Computed values

gaseous Hf(NH2)(NMe2)3
functional: PBE0-D3(BJ)
dipole moment: 0.41 D
orbital energy of the HOMO: -5.83 eV
calculated energy difference between the LUMO and the HOMO: 5.49 eV
zero-point correction: 703.1 kJ/mol
S°(298 K): 585 J/(mol K)
harmonic frequency of the strongest IR band: 2964 cm^-1

gaseous LaCp3(PMe3)
functional: PBE0-D3(BJ)
dipole moment: 4.24 D
orbital energy of the HOMO: -5.65 eV
calculated energy difference between the LUMO and the HOMO: 5.17 eV
zero-point correction: 957.4 kJ/mol
S°(298 K): 646 J/(mol K)
harmonic frequency of the strongest IR band: 772 cm^-1

amorphous SiO2 surface bearing 4.1 OH groups per nm², HfCl4 adsorbed on a full inhibitor layer of pivalic acid (bound by tBuCOOH + OH* → C5H9O2* + H2O; 2.8 per nm²), less one molecule per cell,, surface cell area 1.45 nm², p = 10 Pa
functional: transition-state theory on HSE06-D3(BJ)//r²SCAN+rVV10
remark: not checked against measurements; one patch of a glass that a learned potential made; the slab has a lower form; with estimated vibrations
log10 of the fractional coverage of physisorbed or chemisorbed intact molecules in equilibrium with the gas at 250 °C, not counting reactions: -0.9

Mo_3 on single-layer MoSe2, most stable configuration found, no reaction with the surface
functional: rev-vdW-DF2
remark: the same calculation in r2SCAN+rVV10 missed its lab check; rests on an intact structure that is metastable against reacting with the surface; the flat form isn't level
average adatom–adatom binding energy per atom of the cluster, isolated-adatom reference (positive = attractive): 2.12 eV
energy required to detach a single atom from the cluster onto the bare surface as an isolated adatom: 2.87 eV
formation energy per metal atom (reference: bulk metal): 3.51 eV
per-atom atomization energy of the supported cluster, to free atoms and the bare surface: 3.25 eV

bond scission in adsorbed AlH2(N(CH3)3) yielding the adsorbates AlH2 and N(CH3)3 on the Ir(111) facet
functional: RPBE//rev-vdW-DF2
energy barrier for the surface reaction from the adsorbed initial state: 1.52 eV

gaseous HfEtCl⁻, doublet, anion of: chloro(ethyl)hafnium
functional: ωB97X-D3(BJ)
ZPE: 1.694 eV

copper–osmium neutral-atom pair in isolation, energy: CM frame, scattering: classical, potential: repulsive part, state: lowest found
functional: scalar-relativistic MP2
remark: not checked against measurements; less sure, as one determinant describes the pair poorly
momentum transfer cross-section σ_mt at a collision energy of 100 eV: 4.22 Å²

freestanding (001)-oriented monoclinic ZrO2 (P21/c) thin film with a thickness of 6 cation layers, in-plane lattice constants optimized, areas taken before relaxation, unpassivated
functional: r²SCAN+rVV10
remark: not checked against measurements; the film left that phase as it relaxed, and what it became depends on the search
surface excess energy per unit area relative to the parent crystal, averaged over both sides: 1.338 J m-2
energy above the bulk monoclinic (P21/c) polymorph: 373.7 meV per cation
magnitude of the vacuum-level offset between the two faces: 0.00 eV

H-terminated Si(110), band of the Si-H stretch of SiH bonded to Ge and two Si (one mode per cell) at the reacting site after the step H* + H* → H2(g) (at two bonded surface atoms (Ge-H and Ge-H)), 1.3 nm² surface cell
functional: rev-vdW-DF2
remark: the product may have lower forms
mean bond length ⟨r⟩ of the stretching bonds: 1.511 Å

wurtzite GaN with Mg on 8.33% of the cation sites and Hf on 8.33% of the cation sites, (0001) film at 0% biaxial strain, one quasi-random Ga40Mg4Hf4N48 cell
functional: r²SCAN+rVV10
effective coordination of N atoms: 3.9
average length of bonds to N: 1.964 Å

RuSi (Pm-3m), (111) surface, 16.8 Å slab, relaxed in the 1×1 cell, cut between atomic planes 0.84 Å apart, with Ru outermost on one side and Si on the other, on the side cut with Ru outermost, for the Si atom 2.32 Å below the outermost atom
functional: DFT-r2SCAN
outward displacement from the ideal bulk position: 0.02 Å
magnitude of the lateral shift from the unrelaxed bulk position: 0.00 Å
Bader charge: 1.07 e
minimum Si-Ru distance: 2.32 Å

non-crystalline In–Ga–Zn oxide with [In]:[Ga]:[Zn] = 1:3:2, Ga atom (bonded to 4 O; 3.42 Å from the defect) at interstitial H (charge -1; as H on metal; nearest metals In at 1.8 Å, Zn at 2.0 Å, In at 2.8 Å, Ga at 2.9 Å and Zn at 3.2 Å)
functional: DFT-r2SCAN
remark: not checked against measurements; a learned potential made the glass; usually not the lowest form at this charge; without the cell's charged background, about 0.2 eV higher per unit of positive charge; with the core hole its sign may differ
initial-state Ga 1s core-level shift (CLS) from the mean Ga binding energy in the defect-free film: 0.11 eV
initial-state Ga 1s core-level shift (CLS) from the same atom's binding energy in the pristine structure: -0.07 eV

intermediate state in In-N bond cleavage by HF(aq) in InN modeled as the cluster InCl2(H2O)-NH2, 3 further explicit waters, etchant at 1 mol/L, a path on which the metal first binds the new group; at this point: with the bond whole and a new group other than water on the metal
functional: B3LYP-D4/C-PCM
interatomic distance r(In-N) for the bond to the departing group: 2.260 Å
length of the new In-F bond: 2.099 Å
bond angle between the newly attached and departing groups: 167 deg

dissociation of adsorbed CHNH2 into adsorbed CHNH and H on the Hf/N-terminated HfN(100) surface
functional: harmonic transition-state theory on rev-vdW-DF2
remark: this method missed its lab check on barriers
log10(k_1/s⁻¹), forward step, T = 200 °C: 9.1
log10(k_1/s⁻¹), forward step, T = 300 °C: 9.8
log10(k_1/s⁻¹), forward step, T = 400 °C: 10.4

polar o-HfO2 with 3.12% of the cations replaced by Ca and 1.56% of the O sites left vacant as compensation, (111) layer under equibiaxial strain of -3%, one Hf31CaO63 special quasi-random cell, domain-wall-free polarization reversal through the tetragonal phase
functional: DFT (LDA)
remark: the same calculation in r2SCAN+rVV10 missed its lab check; the tetragonal structure is no minimum here, so the path may pass by others; real films switch at far lower fields
intrinsic switching field from the maximum slope of the energy path, forward: 10.0 MV/cm
theoretical intrinsic coercivity from the steepest slope of the polarization-reversal path, backward: 7.4 MV/cm

the gas-phase protolysis RhH(CO)4 + HI → RhI(CO)4 + H2
functional: CCSD(T)//ωB97X-D3(BJ)
remark: the same calculation in ωB97M-V missed its lab check on activation energies; its basis overbinds saddles with such heavy atoms, so the barrier is probably too low
298 K activation enthalpy for the singlet channel measured from the separated-reactant asymptote: 115.6 kJ/mol